DFT results

amorphous Al2O3 with 7.2 OH per square nanometre, following O-H* + MoOF4 → O-MoOF3* + HF, H2 adsorbed, 1.11 nm² periodic slab model | r2SCAN+rVV10 (remark: one patch of a glass that a learned potential made; the slab has a lower form) | d_min(H_molecule–Al_surface): 2.57 Å | net QTAIM (Bader) charge of the adsorbed species: 0.00 e